With HSEsol, we obtain for O<sub>6</sub>RuSrTe (space group P312) (-1.6% uniaxial strain along [0001]) a maximum atom-resolved spin moment of 1.561 Bohr magnetons.

Calculations on N<sub>4</sub>Sc<sub>3</sub>V (space group Cmmm) with DFT-PBEsol (remark: doubtful: two programs disagree under PBEsol) yield a maximum atom-resolved spin moment of 0.372 Bohr magnetons.

Calculations on AlCdCrF<sub>6</sub> (space group P312) (on the lattice of CrCdInF6) with TASK yield a maximum atom-resolved spin moment of 3.032 Bohr magnetons.

With r²SCAN0, we obtain for Br<sub>4</sub>LiRu (space group I-4) (remark: doubtful: a missing or small moment may come from starting with too little spin, or none) a maximum atom-resolved spin moment of 0.805 Bohr magnetons.